Relaxed structures from a DFT study of an ordered monolayer of the aminosilane C11H19NSi (O-H* + R-SiMe2(NMe2) → O-SiMe2R* + HNMe2, R = benzyl) on α-quartz SiO2(0001) with 9.7 geminal silanols per nm²

They can include metastable forms, forms that only their symmetry keeps from distorting, and reference structures, such as a clean host or a free molecule. Many lattices were held, and may come from another functional. Learned potentials proposed many of the starting structures, and made any amorphous part.

A slab (18 C, 44 H, 60 O and 27 Si atoms), relaxed in rev-vdW-DF2 with the first 40 atoms held:
149
Lattice="6.4392 -11.153 0 8.2789 1.5933 0 0 0 36" pbc="T T F"
H 6.443 -10.45 1.009
O 6.738 -9.525 1
H 10.122 -7.263 1.009
O 10.417 -6.338 1
H 5.523 -5.67 1.009
O 5.818 -4.745 1
H 9.203 -2.483 1.009
O 9.497 -1.558 1
H 4.603 -0.89 1.009
O 4.898 0.035 1
H 8.474 -9.554 1.192
H 12.153 -6.367 1.192
H 7.554 -4.774 1.192
H 2.955 -3.181 1.192
H 6.634 0.006 1.192
O 9.381 -9.286 1.441
O 4.781 -7.693 1.441
O 8.461 -4.506 1.441
O 3.861 -2.913 1.441
O 7.541 0.274 1.441
Si 10.546 -10.185 2.098
Si 5.946 -8.591 2.098
Si 9.626 -5.405 2.098
Si 5.026 -3.812 2.098
Si 8.706 -0.625 2.098
O 11.517 -9.046 2.697
O 6.917 -7.453 2.697
O 10.597 -4.266 2.697
O 5.997 -2.673 2.697
O 1.398 -1.08 2.697
O 5.57 -9.615 3.291
O 9.25 -6.429 3.291
O 4.65 -4.835 3.291
O 8.33 -1.649 3.291
O 3.73 -0.056 3.291
Si 12.584 -8.82 3.89
Si 7.984 -7.227 3.89
Si 3.385 -5.634 3.89
Si 7.064 -2.447 3.89
Si 2.465 -0.854 3.89
O 8.474 -8.645 4.511
O 12.174 -5.468 4.475
O 7.53 -3.884 4.486
O 2.964 -2.271 4.509
O 6.618 0.895 4.486
O 11.926 -7.994 5.129
O 7.27 -6.404 5.11
O 10.983 -3.218 5.115
O 6.367 -1.642 5.115
O 1.759 -0.013 5.106
Si 8.18 -9.669 5.746
Si 11.88 -6.48 5.715
Si 7.219 -4.898 5.722
Si 2.653 -3.309 5.728
Si 6.303 -0.135 5.707
O 10.389 -6.262 6.331
O 9.433 -1.511 6.328
O 4.822 0.049 6.346
O 5.769 -4.655 6.423
O 6.744 -9.391 6.463
O 9.323 -9.45 6.888
O 4.707 -7.804 6.883
O 8.35 -4.661 6.868
O 3.743 -3.077 6.921
O 7.407 0.091 6.882
Si 10.605 -10.203 7.536
Si 9.693 -5.332 7.472
Si 8.737 -0.607 7.489
Si 6.01 -8.466 7.596
Si 5.05 -3.772 7.597
O 10.726 -4.184 7.962
O 1.507 -1.07 7.988
O 11.731 -9.153 8.054
O 7.029 -7.342 8.196
O 6.089 -2.66 8.174
O 9.328 -6.205 8.797
O 8.358 -1.501 8.798
O 3.737 0.045 8.823
O 5.546 -9.352 8.882
O 4.625 -4.663 8.895
Si 3.336 -5.569 9.326
Si 2.426 -0.798 9.311
Si 12.624 -8.744 9.356
Si 8.147 -7.163 9.38
Si 7.108 -2.35 9.407
O 8.938 -8.525 9.809
O 12.237 -5.313 9.975
H 8.48 -9.383 10.06
O 7.839 -3.639 10.111
O 2.98 -2.087 10.1
O 7.034 1.199 10.067
H 11.787 -6.168 10.176
H 2.602 -3.005 10.163
H 6.68 0.282 10.208
H 10.659 -8.199 10.291
H 7.471 -4.537 10.284
H 0.572 0.033 10.304
O 1.55 0.208 10.302
O 11.62 -7.96 10.405
H 9.712 -3.327 10.361
O 10.674 -3.095 10.372
O 6.363 -1.407 10.52
O 7.507 -6.419 10.693
H 3.999 0.011 11.481
H 5.341 -7.964 11.896
H 5.46 -3.924 11.858
Si 5.842 -1.479 12.137
H 3.941 -3.083 12.207
C 4.684 -0.001 12.344
H 5.287 0.923 12.295
H 8.315 -9.161 12.413
Si 7.437 -6.79 12.358
C 5.008 -3.122 12.463
H 9.632 -7.965 12.564
H 5.001 -6.381 12.598
C 5.643 -7.272 12.701
C 8.586 -8.183 12.837
H 2.378 -1.376 12.866
H 7.847 -0.263 12.95
H 7.419 -4.353 12.963
H 8.113 -2.026 13.047
H 9.053 -5.055 13.075
C 7.368 -1.227 13.194
H 5.794 -9.926 13.304
C 7.983 -5.247 13.262
H 5.1 -3.403 13.525
C 3.907 -0.052 13.631
C 2.741 -0.828 13.741
H 8.549 -8.29 13.935
C 5.476 -7.92 14.046
C 5.607 -9.311 14.191
H 7.854 -5.384 14.348
H 7.097 -1.21 14.263
H 11.662 -9.852 14.681
C 4.336 0.666 14.757
C 2.034 -0.886 14.942
H 1.129 -1.496 15.005
H 5.122 -6.07 15.106
C 5.236 -7.155 15.199
C 13.789 -8.321 15.445
H 13.905 -9.404 15.534
C 3.625 0.615 15.957
C 2.472 -0.165 16.056
C 5.132 -7.758 16.454
C 13.55 -7.548 16.583
H 10.408 -9.953 16.814
H 1.908 -0.199 16.991
H 4.939 -7.142 17.336
H 13.471 -8.021 17.564

A slab (18 C, 44 H, 60 O and 27 Si atoms), relaxed in rev-vdW-DF2 with the first 40 atoms held:
149
Lattice="6.4392 -11.153 0 8.2789 1.5933 0 0 0 36" pbc="T T F"
H 6.443 -10.45 1.009
O 6.738 -9.525 1
H 10.122 -7.263 1.009
O 10.417 -6.338 1
H 5.523 -5.67 1.009
O 5.818 -4.745 1
H 9.203 -2.483 1.009
O 9.497 -1.558 1
H 4.603 -0.89 1.009
O 4.898 0.035 1
H 8.474 -9.554 1.192
H 12.153 -6.367 1.192
H 7.554 -4.774 1.192
H 2.955 -3.181 1.192
H 6.634 0.006 1.192
O 9.381 -9.286 1.441
O 4.781 -7.693 1.441
O 8.461 -4.506 1.441
O 3.861 -2.913 1.441
O 7.541 0.274 1.441
Si 10.546 -10.185 2.098
Si 5.946 -8.591 2.098
Si 9.626 -5.405 2.098
Si 5.026 -3.812 2.098
Si 8.706 -0.625 2.098
O 11.517 -9.046 2.697
O 6.917 -7.453 2.697
O 10.597 -4.266 2.697
O 5.997 -2.673 2.697
O 1.398 -1.08 2.697
O 5.57 -9.615 3.291
O 9.25 -6.429 3.291
O 4.65 -4.835 3.291
O 8.33 -1.649 3.291
O 3.73 -0.056 3.291
Si 12.584 -8.82 3.89
Si 7.984 -7.227 3.89
Si 3.385 -5.634 3.89
Si 7.064 -2.447 3.89
Si 2.465 -0.854 3.89
O 8.476 -8.643 4.514
O 12.141 -5.476 4.476
O 7.532 -3.884 4.482
O 2.969 -2.271 4.508
O 6.633 0.901 4.489
O 11.914 -7.998 5.127
O 7.268 -6.401 5.108
O 10.993 -3.217 5.118
O 6.373 -1.638 5.116
O 1.761 -0.017 5.106
Si 8.178 -9.673 5.743
Si 11.863 -6.487 5.722
Si 7.224 -4.895 5.721
Si 2.66 -3.308 5.728
Si 6.32 -0.131 5.71
O 9.436 -1.516 6.319
O 4.836 0.066 6.339
O 6.729 -9.414 6.44
O 10.39 -6.289 6.39
O 5.781 -4.638 6.429
O 9.31 -9.459 6.896
O 4.716 -7.791 6.859
O 8.359 -4.656 6.86
O 3.746 -3.073 6.924
O 7.421 0.085 6.891
Si 10.614 -10.192 7.528
Si 9.683 -5.327 7.502
Si 8.753 -0.62 7.493
Si 6.016 -8.462 7.562
Si 5.056 -3.76 7.604
O 11.723 -9.118 8.038
O 10.721 -4.174 7.973
O 1.543 -1.102 7.992
O 7.071 -7.357 8.126
O 6.078 -2.641 8.199
O 8.376 -1.526 8.794
O 3.77 0.052 8.818
O 5.547 -9.315 8.867
O 9.275 -6.141 8.857
O 4.635 -4.665 8.893
Si 12.634 -8.722 9.332
Si 3.351 -5.575 9.325
Si 2.469 -0.805 9.307
Si 8.096 -7.138 9.384
Si 7.099 -2.32 9.427
O 8.926 -8.465 9.869
O 12.26 -5.332 9.937
O 7.064 1.225 10.015
H 8.496 -9.351 10.059
O 3.036 -2.084 10.108
H 11.809 -6.181 10.158
O 7.771 -3.61 10.188
H 2.638 -2.99 10.19
H 6.711 0.305 10.153
H 10.668 -8.174 10.287
H 7.374 -4.506 10.294
H 0.606 0.031 10.274
O 1.583 0.208 10.276
O 11.634 -7.956 10.402
H 9.754 -3.339 10.422
O 10.713 -3.107 10.398
O 6.386 -1.314 10.505
O 7.307 -6.434 10.636
H 6.61 -9.155 11.551
H 4.59 -3.207 11.83
H 3.839 -0.029 11.858
H 11.635 -10.03 12.073
H 4.92 -5.48 12.224
Si 6.002 -1.237 12.163
H 8.23 -9.023 12.267
Si 7.012 -6.859 12.262
C 7.174 -8.741 12.406
C 4.781 0.156 12.396
H 4.578 -7.184 12.555
C 5.261 -2.896 12.648
H 6.085 -3.626 12.716
C 5.283 -6.365 12.761
H 8.039 0.06 12.788
H 12.93 -8.069 12.929
H 9.343 -6.291 12.933
H 8.342 -1.701 12.886
H 2.654 -2.205 13.029
H 8.273 -4.88 13.116
C 7.599 -0.909 13.079
C 8.335 -5.973 13.25
H 4.535 0.235 13.469
C 6.652 -9.335 13.683
C 13.596 -8.167 13.792
H 5.247 -6.148 13.842
C 4.515 -2.804 13.95
C 3.17 -2.401 13.975
H 7.415 -0.872 14.166
H 8.233 -6.186 14.327
H 8.54 -9.185 14.724
C 7.491 -9.493 14.797
H 12.08 -9.065 15.036
C 13.12 -8.733 14.975
H 6.205 -3.376 15.171
C 5.159 -3.051 15.172
C 2.495 -2.233 15.184
H 1.453 -1.903 15.179
C 7.016 -10.059 15.981
C 13.966 -8.883 16.076
C 4.483 -2.891 16.384
C 3.15 -2.476 16.395
H 7.692 -10.184 16.83
H 13.593 -9.329 17
H 5.001 -3.096 17.324
H 2.621 -2.346 17.341
